First-principles data

We ran r²SCAN+rVV10 on KInGe4Se10 [I-4, #82] and found that its formation energy per atom is -0.46 eV atom⁻¹. When La3SiN4 [I4/mcm, #140] is calculated with DFT (r2SCAN), the formation energy per atom is -1.46 eV atom⁻¹.